Simulation summary

vanadium trialuminide [I4/mmm, No. 139], decohesion between adjacent (100) planes, D0₂₂, cut across a 1.87 Å interlayer gap, an V-Al layer exposed on each side; r²SCAN (remark: r2SCAN probably overstates the clean faces' magnetism); decohesion energy without relaxation at a separation of 1.05 Å beyond the equilibrium interplanar spacing 2.308 J/m^2; decohesion energy without relaxation at a separation of 1.4 Å beyond the equilibrium interplanar spacing 2.995 J/m^2; decohesion energy without relaxation at a separation of 1.9 Å beyond the equilibrium interplanar spacing 3.580 J/m^2; decohesion energy without relaxation at a separation of 2.6 Å beyond the equilibrium interplanar spacing 3.896 J/m^2; decohesion energy without relaxation at a separation of 3.6 Å beyond the equilibrium interplanar spacing 4.052 J/m^2; unrelaxed cleavage energy at full separation 4.116 J/m^2
amorphous Ga-Zn mixed oxide with a molar Ga-to-Zn ratio of 2:1, O atom (bonded to 2 Ga and 1 Zn; 2.97 Å from the defect) at an O vacancy (charge +2; the missing O was bonded to 2 Ga and 1 Zn; nearest metals Zn at 2.2 Å, Ga at 2.9 Å, Ga at 3.4 Å, Ga at 3.4 Å and Zn at 3.4 Å); LAK on r²SCAN geometries (remark: such values missed their lab check; a learned potential made the glass; includes a lasting rearrangement of the glass); C_Q(¹⁷O) 4.21 MHz
bare Si0.5Ge0.5(100) in the p(2×2) buckled-dimer reconstruction, Cl atom (bonded to Mo, and to Si of the surface) of intact adsorbed MoO2Cl2, adsorbed at an areal density of 0.82/nm²; PBEsol ΔSCF on r²SCAN+rVV10 geometries (remark: its lab check passed, but had no case like this; one random arrangement of the alloy; at best metastable, as a reacted form is lower; less sure, as electrons probably drifted into a level that the hole pulls down); Cl 2p3/2 core-level binding energy (CLBE, from the surface's pre-adsorption vacuum level, aligned to one measured peak) 204.44 eV
wurtzite ZnS doped with 50% Cd on the cation sites, unstressed, disorder represented by a single Zn24Cd24S48 quasirandom cell; LDA (remark: not checked against measurements); piezoelectrically stiffened longitudinal sound velocity along the c axis 5.22 km s⁻¹
gas-phase dissociative electron attachment e⁻ + SiF3(OtBu) → SiF2(OtBu) + F⁻; CCSD(T)//ωB97X-D3(BJ) (remark: not checked against measurements); thermochemical threshold Eth(0 K) 3.78 eV
NaCl-type GaN with 8.33% Be and 8.33% Ge substitution on the cation sublattice, unstressed, disorder represented by a single Ga40Be4Ge4N48 quasirandom cell; PBEsol (remark: the same calculation in r2SCAN+rVV10 missed its lab check); relative energy with respect to the wurtzite phase 831.4 meV per formula unit
fluorinated monoclinic ZrO2(-111), with 18.0 F per nm², reaction Zr* + 4 F* + 2 PMe3(g) → Zr vacancy + ZrF4(PMe3)2(g) at a top Zr atom (originally bonded to 6 F; already out on the surface, 6.4 Å from its lattice site), in a rebuilt form of the surface, 1.33 nm² cell; HSE06-D3(BJ)//r²SCAN+rVV10 (remark: not checked against measurements; the surface has many rebuilt forms, and lower ones may exist; the surface is metastable, as it has a lower form); overall reaction energy, normalised to the number of atoms removed 0.83 eV
galena (lead(II) sulfide) [Fm-3m, No. 225], interstitial Ni; r²SCAN+rVV10 with HSE06 band edges (remark: a lower state may be missing; a further charge may be stable; this method missed its lab check); lowest stable charge state q 0.00 e
monoclinic HfO2 [P21/c], Y on Hf's site next to interstitial H, net spin 1 μB at charge -1 and 0 μB at charge -2, in a metastable form at charge -2; r²SCAN (remark: one charge is never the lowest (negative U); the pair isn't bound at some charges; one charge would lose its carrier to a band); ΔQ (-1/-2) 1.82 amu^½ Å; ΔR_max between charge states -1 and -2 0.12 Å
alpha-quartz silica [P3221, No. 154], C-Zr pair (C(Si)–Zr(Si)), lowest-energy configuration for each charge state; HSE06 (remark: not checked against measurements); Ω_rel for q = +1 with EF at the valence-band maximum 17.7 Å^3; relaxation volume at charge +1, Fermi level at the bottom of the conduction band 34.5 Å^3
excess Pd atom in non-crystalline NbN, inserted into the largest voids, then relaxed, average over sites; r²SCAN (remark: a learned potential made the glass); atoms-in-molecules (AIM) charge on Pd at the saddle of the easiest diffusion jump -0.62 e; Bader volume of Pd at the transition state of the easiest hop 18.8 Å^3; magnetic moment of Pd at the saddle point of the jump with the lowest migration barrier 0 Bohr magnetons; closest-atom distance from Pd at the transition state of the lowest-barrier diffusion hop 2.17 Å
zinc-blende InP [F-43m], P on In's site next to Si on In's site, in its lowest form at each charge; r²SCAN; double donor level (2+/+) above Ev 0.28 eV; pressure derivative of the (+2/+1) level position above the valence-band maximum -8 meV/GPa; shift per unit pressure of the (+2/+1) trap depth measured from the conduction band edge, EC − ET 94 meV/GPa